Calculated properties

Crystal, Space group, Case, Functional, Result
Mo2AsP (100) surface, Pmn2_1, slab thickness = 9.9 Å, r2SCAN, work function Φ 4.4 eV
Al2CoMn, P4/mmm, -, PBEsol, net spin moment 0.5 μB per atom
AlY2LaO6, R3, -, r2SCAN, unit-cell parameter a 5.637 Å; unit-cell edge length c 14.76 Å
Pt3Mg2O8 (0001) surface, R-3m, slab thickness = 14.5 Å, PBEsol, calculated VBM–CBM gap 1.3 eV